First-principles data

## monoclinic Cd2HgZnTe4 [#6]
DFT-PBEsol results
atomic volume: 33 Å³/atom

## monoclinic TiMo4Al [#12], +0.75% [001] uniaxial strain
DFT-PBEsol results
atomic volume: 15 Å³/atom

## hexagonal NpF3 [#194]
DFT-r2SCAN results
atomic volume: 13 Å³/atom

## 2H-WTe2, pressure: 4 GPa
rev-vdW-DF2 results
atomic volume: 24 Å³/atom